DFT results

| crystal | system | theory | remark | result |
|---|---|---|---|---|
| gaseous CF3CH2CHF2⁺ | doublet, cation of: 1,1,1,3,3-pentafluoropropane | ωB97X-D3(BJ) | the ion is at best metastable | E_ZPE 1.714 eV |
| a-InGaZnO4 at a low density of 5.24 g/cm³ | Zn atom (with a share of the trapped electrons; neighbours O at 1.90, 1.98 and 2.20 Å; nearest metal Ga at 2.51 Å; 1.75 Å from the defect) at an O vacancy (charge 0; the missing O was bonded to 1 Ga and 3 Zn; nearest metals Ga at 1.6 Å, Zn at 1.7 Å, Zn at 2.5 Å, Zn at 2.6 Å and Zn at 3.7 Å) | HSE06 ΔSCF on r2SCAN geometries | not checked against measurements; a learned potential made the glass | ΔEB(Zn 2p) with respect to the pristine-film Zn average -0.20 eV |